First-principles data

1. AgMg₂BaGe in No. 107, zinc replacing germanium, 1 in 5: DFT-r2SCAN N(E) within ~0.4 eV of EF 0.477 states/eV per atom
2. Sn₂TaS₃Se₃ in No. 156: r2SCAN+rVV10+SOC N(E) within ~0.4 eV of EF 0.234 states/eV per atom
3. Al₂Au₄ScCa in No. 166, gallium replacing aluminum, 1 in 8: SOGGA (remark: doubtful: it includes the strain energy of another functional's geometry) substitutional energy 0.29 eV
4. ordered GaTe₀.₃₇₅Se₀.₆₂₅ in No. 8, nanosheet, 1 layer: r2SCAN+rVV10 formation energy from the elements -0.50 eV/atom
5. Hf6ZrC3N4 in C2/m, neutral C vacancy (site 2 of 2), 42-atom cell, from the pure elements: MACE-MPA-0 (machine-learned potential) formation energy 1.76 eV
6. AlW₂V₃ in No. 123: revTPSS N(E) within ~0.4 eV of EF 0.839 states/eV per atom
7. (100) Pt₄Co₂Fe₃ surface in No. 12, 7.9 Å film: BLYP work function 3.95 eV
8. (100) TaHf₂Mg₃N₆ surface in No. 12, 13.3 Å film: DFT-HSE06 calculated electronic band gap 0.00 eV
9. Ga4Al4Te3Se5 in P3m1, neutral Te vacancy (site 2 of 3), 48-atom cell: HSE12 calculated largest spacing between adjacent energy levels near the Fermi level 0.725 eV, calculated electronic gap between occupied and empty levels 0.725 eV
10. Si₄CGe₃ in No. 25: DFT (LDA) calculated electronic band gap 0.00 eV
11. TiSn₂O₄ in No. 135, scandium replacing tin, 1 in 8: DFT-PBEsol lattice parameter c 5.922 Å, mean dopant-site bond length (CN = 3) 1.958 Å, change in average atomic volume -2.976 %
12. (101) AgCoZr₄ surface in No. 124, 4.1 Å film: DFT-PBEsol surface energy σ 1.78 J m⁻²
13. Hf2ScRu4In in P2/m: r2SCAN+SOC (remark: doubtful: it includes the strain energy of another functional's geometry) enthalpy of mixing ΔH_mix from the R3̄m end members Hf₃Ru₄In and Sc₃Ru₄In -14.68 meV/atom
14. ordered In₀.₂Ga₀.₈Sb in No. 44: evGW0@r2SCAN calculated electronic band gap 0.80 eV
15. Zr₂HfS₆ in No. 148, nanosheet, 1 layer: r2SCAN+rVV10 EA 5.21 eV
16. (0001) RhSr₃N₃ surface in No. 176, 10.5 Å film: CHGNet 0.3.0 (machine-learned potential) surface energy σ 0.23 J m⁻²
17. NbScMg₂O₆ in No. 146, sulfur replacing oxygen (site 1 of 2), 1 in 24: AM05 (remark: doubtful: it includes the strain energy of another functional's geometry) substitutional energy 4.33 eV
18. (101̄0) Cu₄ScLa surface in No. 191, 3.7 Å film: DFT-PBEsol calculated electronic band gap 0.00 eV
19. ordered Cd₀.₅Hg₀.₅Te, gallium replacing mercury in a sheet, 1 in 8: DFT-r2SCAN (remark: doubtful) work function 4.45 eV
20. Ni₂AgAsO₆ in No. 146, lead replacing silver, 1 in 4: DFT-PBEsol (remark: doubtful: the moment doesn't fit the electron count, so bands are partly filled on this k-mesh) M_tot per cell 5.104 Bohr magnetons, largest local magnetic moment (spin contribution) 1.366 Bohr magnetons
21. Pd₅ScTe in No. 123: DFT-PBEsol N(E) within ~0.4 eV of EF 0.371 states/eV per atom
22. (001) Ni₃La₂Si₂ surface in No. 12, 11.9 Å film: DFT-PBEsol work function 3.79 eV
23. Fe3Te4 in R-3, Cl substituting for Te (3-fold site), 1 in 16: DFT-HSE06 (remark: doubtful: the cells may be in different spin or electronic states, so their differences needn't come from the stated change) M_tot per cell 29.67 Bohr magnetons, largest local magnetic moment (spin contribution) 3.028 Bohr magnetons
24. KSbO3-type potassium bismuthate, neutral potassium vacancy (3-fold site), 60-atom cell: DFT (LDA) (remark: doubtful: the moment doesn't fit the electron count, so bands are partly filled on this k-mesh) M_tot per cell 0.799 Bohr magnetons, largest local magnetic moment (spin contribution) 0.035 Bohr magnetons